DFT results

Within r2SCAN+rVV10, Pd(111) on Nb2O5(111) (remark: this method failed a lab check: a work of adhesion's change between two substrates) is found to have a work of separation W_sep of 1.05 J m⁻², a work of adhesion W_ad (at most 2γ_metal) of 1.05 J m⁻² and a contact angle (CA) of 116 degrees.
hexagonal TaSi2(10-10)/orthorhombic PbZrO3(100) was studied in r2SCAN+rVV10 (remark: this method failed a lab check: work of separation), where its work of separation W_sep equals 1.73 J m⁻².
Within r2SCAN+rVV10, Ag(111) on BeAl2O4(100) (remark: this method failed a lab check: a work of adhesion's change between two substrates) is found to have a work of separation W_sep of 1.14 J m⁻², a work of adhesion W_ad (at most 2γ_metal) of 1.14 J m⁻² and a contact angle (CA) of 94 degrees.
Within r2SCAN+rVV10, hexagonal ZnS(0001)A [4H polytype]/trigonal CaI2(0001) is found to have a work of separation W_sep of 0.40 J m⁻², a closest atomic contact across the interface of 2.63 Å and a potential step due to the interface dipole of -0.17 eV.